First-principles data

* SrO(210) surface (Fm-3m, cubic), slab thickness 16.2 Å, 1×1 surface unit cell, geometry optimized, interplanar distance at the cut 1.15 Å, mixed Sr/O termination on both faces, Sr at depth 1.18 Å from the uppermost atom: r²SCAN (remark: may depend on the slab's thickness) outward displacement from the ideal bulk position -0.10 Å, in-plane displacement from the bulk position 0.03 Å, Bader charge 1.51 e, minimum Sr-O distance 2.36 Å
* Mo3Si (Pm-3n, cubic), free-standing (110) nanofilm (thickness 1.12 nm), 13 atomic layers, Si-terminated on both sides, T = 300 K, transport along [1-10]: RPBE on rescaled r2SCAN geometries (remark: not checked against measurements) ballistic electrical conductance per unit width with a rigid -0.2 eV shift of the Fermi level 5.53 G₀/nm, ballistic electrical conductance per unit width with a rigid -0.1 eV shift of the Fermi level 5.73 G₀/nm, ballistic electrical conductance per unit width with a rigid +0.1 eV shift of the Fermi level 6.18 G₀/nm, ballistic electrical conductance per unit width with a rigid +0.2 eV shift of the Fermi level 6.88 G₀/nm
* GaN, Mn_Ga-Sn_Ga, charge +1, spin 2, about C1 symmetry, nucleus: Mn with 4 N at 1.94 to 2.06 Å, part of the defect and with the most spin: HSE06 (remark: transition-metal guests' couplings missed their lab check; the orbital term is left out, and may be large) isotropic ⁵⁵Mn HFC a_iso -92.6 MHz, uniaxial hyperfine parameter b of manganese-55 (defined by A∥ = a + 2b) 23.7 MHz
* α-Al2O3, N_O-Cu_i, charge +3, spin 3/2, about C1 symmetry, nucleus: O with 4 Al at 1.85 to 1.98 Å, 2.58 Å from the atom with the most spin: HSE06 Np↑ − Np↓ in the atom's PAW sphere 0.051 electrons
* tetragonal PbTiO3 (P4mm, tetragonal), Rh_Ti center: DD-RSH-CAM (remark: less sure for a partly filled d or f shell) charge-state transition level (0/+) referenced to the VBM 0.52 eV, charge-state transition level (0/+) under the CBM 3.34 eV, charge-state transition level (-/0) referenced to the VBM 1.04 eV, charge-state transition level (-/0) under the CBM 2.82 eV
* amorphous InGaZnO4 cooled from the melt at 270 K/ps, In atom (bonded to 5 O; 3.35 Å from the defect) (the lower in shift of 2 such) at an O vacancy with one H 4.6 Å away (charge +1; as H on metal; the missing O was bonded to 1 In and 3 Zn; the metals nearest to the vacant site are Zn at 1.9 Å, Zn at 2.3 Å, In at 2.6 Å, Zn at 2.9 Å and Ga at 3.2 Å): r²SCAN (remark: not checked against measurements; a learned potential made the glass; includes a lasting rearrangement of the glass; without the cell's charged background, about 0.2 eV higher per unit of positive charge; with the core hole its sign may differ) initial-state ΔBE(In 1s) vs. the In mean in the defect-free film -0.27 eV, initial-state In 1s core-level shift (CLS) from the same atom's binding energy in the pristine structure -0.16 eV
* O vacancy in the vicinity of the a-SiO2/a-HfO2 interface, 1.4 Å into the amorphous SiO2 from interface 2, total charge +1, reaction: H in the O vacancy → the vacancy + H on a nearby anion: r²SCAN (remark: one path at one site in one model; an end point may not be fully relaxed; may include a change elsewhere in the stack; more than one step, with one saddle converged; the reactants have a lower arrangement; only H's modes are counted; not checked against measurements) ZPE correction to the forward barrier (H) -0.080 eV, ΔE_ZPE‡ (forward, D) -0.057 eV, zero-point correction to the reverse barrier with hydrogen -0.152 eV, ΔZPE of the reverse barrier with deuterium -0.108 eV, zero-point vibrational energy (ZPVE) correction to the energy of reaction, with H 0.072 eV, zero-point energy contribution to ΔE of reaction, with deuterium 0.051 eV
* SiHCl3* dissociation into SiHCl2* and Cl* on the Si-terminated (112) surface of tetragonal WSi2 with 14.5 preadsorbed F atoms per nm², simulation cell of 1.24 nm² in the surface plane: harmonic transition-state theory on r2SCAN+rVV10//rev-vdW-DF2 (remark: the same calculation in rev-vdW-DF2 missed its lab check on clean surfaces' barriers; the surface itself rearranges; the layer rearranges into a lower form than its reference; the layer has a lower arrangement that the search missed; counts from the reactant's rearranged layer; the top may be too high, as its layer is in a higher form than the reactant's; may include a further rebuilding of the surface; only an estimate, as no saddle converged) log10 of the rate constant of the forward reaction in s⁻¹ at 200 °C -15.6, log10 of the rate constant of the forward reaction in s⁻¹ at 300 °C -10.7, log10 of the rate constant of the forward reaction in s⁻¹ at 400 °C -7.3
* pristine AlN(10-10), surface Al atom (bonded to 4 N, and to Zr of the adsorbate; 1.0 Å below the adsorbate-free surface's top heavy atom) beside reacted ZrCp(NMe2)3 (split into C9H17N2Zr (on Al and N) and C2H6N (on Al)), at a coverage of 0.59/nm²: r2SCAN+rVV10 (remark: other products may be lower) shortest Al–N bond length 1.82 Å, maximum bond distance r_max(Al–N) 1.92 Å, Al–Zr bond length to the adsorbate 2.70 Å
* antiparallel bilayer of CdCl2 on HfSe2 with AbC CbA stacking, bottom-up stacking notation, uppercase anions, strained into a commensurate 1×1 cell: rev-vdW-DF2 (remark: not checked against measurements; sensitive to the choice of valence shells) energy difference relative to the AbC AcB stacking configuration 62.52 meV per unit cell, interlayer gap Δz between the interfacial atomic planes 3.640 Å
* Ge at the bcc Mo Σ3(110) twist grain boundary, replacing Mo at the most open boundary site, coverage of one solute atom per 0.84 nm²: r²SCAN (remark: this method missed its lab check) segregation energy relative to a substitutional site in bulk Mo (negative = favorable segregation) 0.01 eV
* N adsorbed on clean InP(110), coverage 4.1 nm⁻², lateral cell area of 1.47 nm²: r2SCAN+rVV10 (remark: a rebuilt layer, which a real surface needn't reach) mean Bader charge before modification of surface P bonded to 2 N of the added atoms -0.82 e, mean net atomic charge (Bader) after modification, surface P with 2 added N neighbours 1.82 e
* clean Al(111) surface after addition of 3.6 O/nm², recoil ejection of Al from the surface, Al kicked along the outward surface normal with 6.779 eV, bonded by 6 Al-Al and 2 Al-O bonds, 0.61 Å beneath the topmost atom, 0.83 nm² supercell, T = 0 K, single trajectory: r2SCAN molecular dynamics displacement of Al along the outward surface normal after 66.47 fs 3.55 Å, displacement of Al along the outward surface normal after 83.8 fs 4.06 Å, displacement of Al along the outward surface normal after 104.8 fs 4.54 Å, displacement of Al along the outward surface normal after 128.79 fs 5.02 Å
* beta-Ga2O3, Se_O center, on O bonded to 3 Ga at 1.91 Å on average, magnetization 0 μB per cell at charge +2 and 1 μB per cell at charge +1: DD-r2SCAN (remark: a lower electronic state was found; one charge is never the lowest (negative U); one vibration describes it poorly; such values missed their lab check) S (q = +2, from the q = +1 geometry) 45, effective phonon energy at charge +2, +2/+1 configuration coordinate 54 meV, S (q = +1, from the q = +2 geometry) 69, effective phonon energy at charge +1, +2/+1 configuration coordinate 33 meV
* GeTe (R3m, rhombohedral), polar rhombohedral structure, in uniaxial strain normal to (10-10), lateral lattice held: r²SCAN initial uniaxial-strain modulus 81 GPa
* adsorbate-free Ru(0001), C atom (in C7H9Ru; bonded to H, 2 C and Ru; one of 4 alike) of the adsorbed product of the step Ru(EtCp)2 → Ru(EtCp)* + EtCp*, at a coverage of 0.99/nm²: PBEsol ΔSCF on r2SCAN+rVV10 geometries (remark: not checked against measurements; the product may have lower forms) core-level C 1s binding-energy shift (relative to C bonded to H, 2 C and Ru in gaseous Ru(EtCp)2, the lower in binding energy of 2 such, after adding the adsorbate-free surface's work function) -0.27 eV
* amorphous Si3N4 with 4.3 NH2 and 4.3 NH per nm², band of the Si-N stretch of NH2 bonded to Si (mixed with the motion of the slab's own bonds; 4 modes per cell) at the reacting site before the step N-H* + HfCl4 → N-HfCl3* + HCl, 1.2 nm² cell: GGA-PBEsol (remark: not checked against measurements; one small patch, and a learned potential made the glass; rough, from few k-points) absolute IR intensity A per cell (E ∥ surface, both directions summed) 410 km/mol
* the reaction Rh(CH2CHCH2)3* → Rh(CH2CHCH2)2* + CH2CHCH2* on Rh(100): RPBE//rev-vdW-DF2 (remark: this method puts whole depositions too far uphill; a bond is so stretched that an adsorbate may be little more than its pieces) reaction energy with each species adsorbed separately -0.81 eV
* the reaction CH3C(CH2)NC(CH2)NCH(CH2)CH2* → CH2CH(CH2)NC(CH2)NC(CH2)CH2* + H* on Ni/Si-terminated NiSi(010) (axes b < a < c): r2SCAN+rVV10//rev-vdW-DF2 (remark: not checked against measurements) reaction energy with each species adsorbed separately -0.32 eV
* amorphous silicon oxycarbide with 9% C and no H (modelled as Si42C10O64), reaction Si-C + H2S → Si-SH + H-C of one molecule with one Si-C bond, at one 1.88 Å bond picked as typical, with the attacked Si bonded to 2 O and 2 C, and the leaving C to 4 Si at angles of 87°, 109° and 139° to the bond: rev-vdW-DF2 on r2SCAN+rVV10 geometries (remark: not checked against measurements; the glass is a bond-switching model) pre-reaction complex (PRC) formation energy from the free gas molecule and the empty glass host -0.45 eV
* AlAs, O_As-Vac_Al, C3v-symmetric defect, net charge 0: RPBE at r2SCAN's lattice (remark: the ground state's spin is unsure) mean O–Al distance over 3 neighbors of the defect O atom in a 64-site cell with one k-point 1.929 Å
* amorphous ternary oxide containing indium and zinc in a mole ratio of 1 to 5, Zn atom (bonded to 4 O; 2.47 Å from the defect) at interstitial H (charge +1; as a hydroxyl; nearest metals Zn at 2.3 Å, Zn at 2.4 Å, Zn at 2.5 Å, Zn at 2.6 Å and Zn at 3.1 Å): r²SCAN (remark: not checked against measurements; a learned potential made the glass; without the cell's charged background, about 0.2 eV higher per unit of positive charge; with the core hole its sign may differ) initial-state ΔBE(Zn 1s) vs. the Zn mean in the defect-free film -0.14 eV, initial-state Zn 1s core-level shift (CLS) from the same atom's binding energy in the pristine structure 0.08 eV
* m-phase HfO2(010) film between TiN(001) contacts with 7.5 added oxygen atoms per square nanometer, N atom (bonded to 4 Ti at 2.02 to 2.17 Å and 1 Al at 2.06 Å; bonded to the added Al; 0.3 Å into the electrode from the electrode's outer plane) at Al on Ti's site (in the electrode's outer plane) in a stack: LAK ΔSCF on r2SCAN geometries (remark: atoms' shifts narrowly missed their lab check; one small model of the interface) N 1s BE (vs. EF, calibrated to one measured line) 396.03 eV, N 1s XPS chemical shift from the mean line of the electrode interior in the defect-free stack -0.96 eV
* Mo at the coincidence interface of Rh(111) with TiN(001), one solute atom per 1.00 nm², matched at 16:11 surface cells, rotated by 4.3°, TiN strained by 2.4% and -0.8%: r²SCAN (remark: this method missed its lab check; an idealized interface, with no sites tried inside the TiN; the host has moments that may be an artifact) Rice-Wang change in work of separation per solute atom, solute on the TiN fracture surface (negative if embrittling) 5.22 eV, change in work of separation per unit area, solute on the TiN fracture surface 0.84 J m⁻²